At the r²SCAN+D3(BJ)-ATM level, InGa2B2P5 (R3m) shows an E_f of -0.1 eV/atom.

At the DFT-PBEsol level, K4PdAs2 (R-3m) shows an E_f of -0.3 eV/atom.

At the BLYP level, Y3Sn4 (Cmcm) (remark: doubtful: it includes the strain energy of another functional's geometry) shows an E_f of -0.5 eV/atom.

At the DFT-PBEsol level, Hf4Zr3Ti3CuRh (R3m) shows an E_f of -0.1 eV/atom.

According to r²SCAN+rVV10, tetragonal Heusler MnRh2Sb (remark: doubtful: it includes the strain energy of another functional's geometry) has an E_f of -0.5 eV/atom.

According to PET-OMAD-S (machine-learned potential), K2NbCl2Br4 (C2/m) has an E_f of -1.5 eV/atom.

According to DFT-r2SCAN, BaSr3V2O8 (Amm2) has an E_f of -3.0 eV/atom.

According to DFT-r2SCAN, Ba3Fe2ZnO9 (P-3m1) has an E_f of -2.1 eV/atom.

At the MACE-MPA-0+D3(BJ) (machine-learned potential) level, ZrTi3Si4O16 (C2) shows an E_f of -3.0 eV/atom.

At the DFT-r2SCAN level, CsCO3 (R-3c) shows an E_f of -1.4 eV/atom.

At the r²SCAN+SOC level, AgInSn3 (C2/m) (remark: doubtful: it includes the strain energy of another functional's geometry) shows an E_f of 0.1 eV/atom.

According to DFT-PBEsol, InAl3P2Sb2 (P3m1) has an E_f of -0.2 eV/atom.

According to r²SCAN+SOC, LaPdGaAl (R3m) has an E_f of -0.8 eV/atom.

At the rev-vdW-DF2 level, WMo2STe3Se2 (Cm) shows an E_f of -0.5 eV/atom.

At the DFT-PBEsol level, Ti3Ir2NiSi3 (P-62m) shows an E_f of -0.8 eV/atom.

According to DFT-PBEsol, Na3BiO4 (P2/c) has an E_f of -1.4 eV/atom. Measurements on Na3BiO4 (P2/c) find a formation enthalpy of -288 kcal/mol (298 K).

According to DFT-HSE06, Tl2TeCl4Br2 (I4/m) has an E_f of -0.8 eV/atom.

At the DFT-PBEsol level, FrK2NbO4 (I-42m) shows an E_f of -2.2 eV/atom.

At the TM level, Co2Pd3Mn4 (C2/m) (remark: doubtful: it includes the strain energy of another functional's geometry) shows an E_f of 0.0 eV/atom.

At the PBEsol+D3 level, InAlCl6 (C2) (remark: doubtful: it includes the strain energy of another functional's geometry) shows an E_f of -1.6 eV/atom.

At the rMS-RPBEl level, Rb2SrSn2Se4 (C2/m) (remark: doubtful: it includes the strain energy of another functional's geometry) shows an E_f of -1.0 eV/atom.

According to PET-OMat-S (machine-learned potential), Ag3ZnIn8 (Pm-3m) has an E_f of 0.0 eV/atom.

At the MS-B86bl level, Zr2SeTe3 (P-3m1) (remark: doubtful: it includes the strain energy of another functional's geometry) shows an E_f of -1.0 eV/atom.

At the MACE-MPA-0 (machine-learned potential) level, BaIn2Te4 (P4/nbm) shows an E_f of -0.8 eV/atom.